Simulation summary

Q: What does HSEsol give for a (001) slab of monoclinic Ag₃TeS₃ (P2₁/m) (8.1 Å film)?
A: The mean density of states in a window of roughly ±0.2 eV centred on EF is 0.221 states/eV per atom.

Q: What does hybrid DFT (HSE06) give for the (100) surface of LaIrPtSi2 (P4/nmm) (8.4 Å film)?
A: The mean density of states in a window of roughly ±0.2 eV centred on EF is 0.393 states/eV per atom.

Task: estimate the rVV10 result for V substituting for Bi (site 1 of 3) in nevskite (BiSe) (P-3m1) (1 in 18).
Answer: energy of substitution 0.20 eV

Q: What does DFT (r2SCAN) give for Si replacing Ga (Si_Ga) in tetragonal Ga₂ZrMg (P4/mmm) (1 in 16)?
A: The energy of substitution is 0.51 eV.

Q: What does DFT-PBEsol give for Lu replacing La (Lu_La) (15-fold site) in orthorhombic CuLa₃ (Pnma) (1 in 24)?
A: The energy of substitution is 0.05 eV.

Task: estimate the DFT-PBEsol result for In replacing Tl (In_Tl) in rhombohedral SnTlBr₃ (R3c) (1 in 6).
Answer: lattice parameter along the a axis 7.939 Å, unit cell dimension c 19.86 Å, average of the 6 shortest interatomic distances from the doping site 3.287 Å and volumetric strain based on volume per atom -0.088 %

Q: What does PBEsol+SOC give for a (100) slab of tetragonal CoFeSrSi₂ (I4̄m2) (5.9 Å film)?
A: The surface energy σ is 1.79 J/m^2.

Task: estimate the DFT-PBEsol result for a (110) slab of tetragonal AlMnSi (I4mm) (6.4 Å film).
Answer: magnetization M 0.44 μB per atom

Q: What does AM05 give for Y2Pd2Pt4Si (C2/m) (remark: doubtful: it includes the strain energy of another functional's geometry)?
A: The enthalpy of formation is -1.02 eV per atom.

Task: estimate the HSEsol result for a 2D form of monoclinic VTeSe₄ (C2/m) (3 layers).
Answer: magnetization M 0.17 μB per atom

Task: estimate the TPSS result for a neutral As vacancy (site 2 of 4) in Al6PAs4Sb (Pm) (24-atom cell).
Answer: computed E_gap (HOMO-LUMO) 0.000 eV

Q: What does hybrid DFT (HSE06) give for a (010) slab of orthorhombic SrZrSe₃ (strontium zirconium selenide) (Pnma) (5.9 Å film)?
A: The mean NN distance is 2.619 Å, the film thickness t from the outermost nuclear positions is 6.413 Å and the minimum distance between any two atoms is 2.424 Å.

Task: estimate the hybrid DFT (HSE06) result for a (110) slab of tetragonal Ir₂HfSc (P4/mmm) (4.4 Å film).
Answer: WF 3.95 eV

Q: What does DFT-PBEsol give for a (110)-oriented slab of AgAuScY (about 10 Å thick, with Zn for the outermost Ag)?
A: The WF is 3.56 eV.

Q: What does DFT (r2SCAN) give for Pb replacing Pt (Pb_Pt) in hexagonal Pt₂Si₃ (P6₃/mmc) (6.25% Pb)?
A: The mean density of states in a window of roughly ±0.4 eV centred on EF is 0.251 states/eV per atom.

Task: estimate the r²SCAN+rVV10 result for a (100) slab of tetragonal SnCdNaKS₄ (I4̄) (17.4 Å film).
Answer: computed lowest direct band-gap energy E_dir 2.381 eV

Q: What does DFT-PBEsol give for triclinic Ga₂ZnS₂TeSe (P1)?
A: The volume per atom is 23.7 Å³ per atom.

Q: What does optPBE-vdW give for a neutral Mn self-interstitial (Mnᵢ) in tetragonal Au₇Mn (I4/mmm) (32-atom cell)?
A: The mean density of states in a window of roughly ±0.4 eV centred on EF is 0.396 states/eV per atom, the DOS spin polarization near EF is -4.35 %, the net magnetic moment of the simulation cell (spin only) is 3.945 μ_B and the highest spin moment of any atom is 3.889 μ_B.

Task: estimate the DFT (LDA) result for a 2D form of monoclinic Hf₂S₃Se (Pm) (2 layers).
Answer: ionization energy 6.20 eV

Q: What does r²SCAN+D3(BJ) give for a neutral vanadium vacancy (Vac_V) (next to 6 S) in trigonal V₂W₂S₇Se (P3m1) (36-atom cell)?
A: The mean density of states in a window of roughly ±0.4 eV centred on EF is 0.168 states/eV per atom and the highest spin moment of any atom is 0.956 μ_B.

Task: estimate the HSE06+D3 result for rhombohedral InS (indium(II) sulfide) (R3̄m).
Answer: lattice parameter along the a axis 3.881 Å, unit cell dimension c 24.90 Å, mass density 4.506 g/cm³, mean NN distance 2.517 Å and average nearest-neighbor distance around S (CN = 3) 2.517 Å
As measured, InS (Pnnm) has a density of 5.18 g/cm³.

Q: What does DFT (LDA) give for Bi replacing Se (Bi_Se) (site 1 of 3) in a sheet of PtHf₂S₃Se₃ (1 in 9) (remark: doubtful)?
A: The WF is 5.22 eV.

Task: estimate the DFT-PBEsol result for a (112̄0) slab of hexagonal AlAuTi (P6̄m2) (6.5 Å film).
Answer: WF 4.57 eV

Q: What does DFT (LDA) give for a neutral Ga-on-P antisite (Ga_P) in tetragonal Ga₅PSb₄ (I4̄) (40-atom cell, from the pure elements) (remark: doubtful: it includes the strain energy of another functional's geometry)?
A: The energy of formation is 1.31 eV.

Q: What does hybrid DFT (HSE06) give for a (001)-oriented slab of NiCoFe (about 11 Å thick (on the ordered crystal's own axes), with Al for the outermost Fe)?
A: The computed energy gap is 0.00 eV.

Q: What does r²SCAN+D4 give for Sr substituting for In in InGaZnO4 (R3m) (1 in 4) (remark: doubtful: it includes the strain energy of another functional's geometry)?
A: The energy of substitution is 0.13 eV.

Task: estimate the BEEF-vdW result for a neutral N interstitial in Sr2MgZn4Si3 (P-4m2) (30-atom cell).
Answer: mean density of states in a window of roughly ±0.4 eV centred on EF 0.267 states/eV per atom

Q: What does DFT-PBEsol give for a (101) slab of tetragonal Zn₃TiZr₂ (P4/mmm) (6.1 Å film)?
A: The WF is 3.89 eV.

Q: What does DFT (r2SCAN) give for a (001) slab of monoclinic FeMgF₄ (C2/c) (7.1 Å film)?
A: The mean NN distance is 1.949 Å, the film thickness t from the outermost nuclear positions is 6.955 Å and the minimum distance between any two atoms is 1.904 Å.

Task: estimate the hybrid DFT (HSE06) result for a neutral Ga-on-B antisite (Ga_B) (site 1 of 3) in monoclinic Al₄GaB₃N₈ (Cm) (32-atom cell).
Answer: avg. 1NN radial relaxation around the defect (+ outward, − inward) 0.230 Å and maximum host-atom displacement 0.245 Å

Q: What does DFT (r2SCAN) give for the (001) surface of Sc3Rh (Pnma) (9.0 Å film)?
A: The mean NN distance is 2.647 Å, the film thickness t from the outermost nuclear positions is 8.230 Å and the minimum distance between any two atoms is 2.515 Å.

Task: estimate the DFT (r2SCAN) result for the (100) surface of TaP (I41md) (6.6 Å film).
Answer: surface energy σ 2.84 J/m^2